First-principles data

compound & symmetry & case & functional & remark & result \\
\hline
interstitial N$_{2}$ molecule in a-InGaO with In:Ga = 1:2 & - & adjacent to a void, where the charge 0 state is an N$_{2}$ molecule with one N bound to In (2.62 Å) and one bound to no metal, Fermi energy at the conduction band edge, relative to gaseous N$_{2}$ & DD-PBE0 & a learned potential made the glass; not checked against measurements; without dispersion; one site in one model & formation energy (charge 0) 2.07 eV \\
NH2 adsorbed on Mo(111) & - & - & optB88-vdW//rev-vdW-DF2 & the same calculation in rev-vdW-DF2 missed its lab check & formation energy (against NH3(g) and H2(g)) -1.25 eV \\
CHCC adsorbate on Co(0001) & - & - & r²SCAN+rVV10//rev-vdW-DF2 & the same calculation in rev-vdW-DF2 missed its lab check & formation energy (against CH4(g) and H2(g)) 4.90 eV \\
N on O's site in amorphous In-Ga oxide (In:Ga = 1:1) & - & at an O site originally bonded to Ga at 1.84 Å, Ga at 1.85 Å, In at 2.18 Å, Fermi level at the conduction band minimum, against ½N2 and ½O2 & HSE06 & a learned potential made the glass; not checked against measurements, and a related check on crystals missed; one site in one model & formation energy (charge +1) 6.24 eV; formation energy (charge -1) 3.63 eV \\
TaC & #225 & V$_{\mathrm{C}}^{×}$, rich limits from the elemental reference phases or the onset of spontaneous vacancy formation, neglecting secondary compound phases & optB86b-vdW on r²SCAN geometries & not checked against measurements & formation energy (Ta-rich) 0.00 eV; formation energy (C-rich) 0.60 eV \\
CH$_{3}$CH$_{2}$CH$_{2}$C on the Si/Ti-terminated C54 TiSi$_{2}$(131) surface (a < b < c setting) & - & - & optB88-vdW//rev-vdW-DF2 & the same calculation in rev-vdW-DF2 missed its lab check & formation energy (against CH4(g) and H2(g)) 2.19 eV \\
CH$_{3}$CH$_{2}$CH$_{2}$CH$_{2}$ adsorbed on the Co/Si termination of CoSi(100) & - & - & rev-vdW-DF2 & this method missed its lab check & formation energy (against CH4(g) and H2(g)) 1.69 eV \\
substitutional fluorine impurity (F_O) in amorphous In-Ga-Zn-O of composition In:Ga:Zn = 10:1:1 & - & O site with d(O–Ga) = 1.86 Å and d(O–In) = 2.18, 2.24, 2.28 Å in the defect-free cell, ε$_{F}$ at CBM, μ = ½E(F$_{2}$) and ½E(O$_{2}$) & r2SCAN & a learned potential made the glass; not checked against measurements; one site in one model; includes a lasting rearrangement of the glass & formation energy (charge +1) -1.29 eV \\
SiI$_{2}$N(C(CH$_{3}$)(NCH$_{3}$))(CH$_{3}$) adsorbed on Si-terminated NiSi$_{2}$(111) & - & - & rev-vdW-DF2 & this method missed its lab check & formation energy (against CH4(g), NH3(g), SiH4(g), HI(g) and H2(g)) 0.93 eV \\
CH$_{3}$CH$_{2}$CHC adsorbed on the N/Ti termination of TiN(100) & - & - & rev-vdW-DF2 & this method missed its lab check & formation energy (against CH4(g) and H2(g)) 4.30 eV \\
V_O near the orthorhombic Hf$_{0.5}$Zr$_{0.5}$O$_{2}$(100)/amorphous SiO$_{2}$ interface & - & 0.3 Å into the orthorhombic Hf0.5Zr0.5O2 from interface 2, at a site bonded to 1 Hf + 1 Si + 1 Zr, Fermi level at the VBM of orthorhombic Hf0.5Zr0.5O2, against O2 molecules & HSE06 & one site in one model; the defect moves or rebonds away from this site; not checked against measurements & formation energy (charge +2) -2.08 eV; formation energy (charge +1) 2.36 eV \\
substitutional nitrogen impurity (N_O) in amorphous In-Ga-Zn-O of composition In:Ga:Zn = 2:1:1 & - & O site, d(O–Zn) = 1.99, 2.02 Å and d(O–In) = 2.15, 2.17 Å in the defect-free cell, E$_{F}$ = E$_{CBM}$, chemical potentials from ½N$_{2}$ and ½O$_{2}$ & HSE06 & a learned potential made the glass; not checked against measurements, and a related check on crystals missed; one site in one model & formation energy (charge +1) 6.38 eV; formation energy (charge -1) 3.97 eV \\
CHC on CH$_{3}$C/Rh(111) at a precoverage of 6.0 CH$_{3}$C/nm² & - & periodic surface cell of 1.01 square nanometres & r²SCAN+rVV10//rev-vdW-DF2 & the same calculation in rev-vdW-DF2 missed its lab check on clean surfaces; the slab's lower magnetic state isn't used & formation energy (against CH4(g) and H2(g)) 3.05 eV; change in adsorption energy from the clean surface (positive if weaker) 0.48 eV \\
atomic H adsorbed on Ru(0001) precovered with 1.3 dmbd per nm² & - & 1.59 nm² cell, dmbd: 2,3-dimethylbutadiene & rev-vdW-DF2 & this method missed its lab check on clean surfaces & formation energy (against H2(g)) -0.60 eV \\
interstitial F in amorphous Ga-Zn-O with an Ga/Zn atomic ratio of 1/1 & - & fluoride site in the -1 state, F–cation distances 1.87 Å (Ga) and 2.15 Å (Zn), E$_{F}$ at the CB edge, ref. ½F$_{2}$ & HSE06 & a learned potential made the glass; not checked against measurements; one site in one model & formation energy (charge -1) -4.02 eV \\
adsorbed CH$_{3}$CH(CH$_{3}$)C(CH$_{3}$)CH$_{3}$ on Al-terminated RuAl(100) & - & - & r²SCAN+rVV10//rev-vdW-DF2 & the same calculation in rev-vdW-DF2 missed its lab check & formation energy (against CH4(g) and H2(g)) 3.74 eV \\